crystal	space group	functional	result
orthorhombic Ni3Pd3Pt2	Immm, orthorhombic	r2SCAN meta-GGA	Bader volume averaged over Ni sites 10.8 Å³; Bader volume averaged over Pd sites 14.8 Å³; Bader volume averaged over Pt sites 16.1 Å³
monoclinic Y2RhSb	P21/m, monoclinic	r2SCAN meta-GGA	Bader volume averaged over Y sites 16.5 Å³; Bader volume averaged over Rh sites 29.7 Å³; Bader volume averaged over Sb sites 35.5 Å³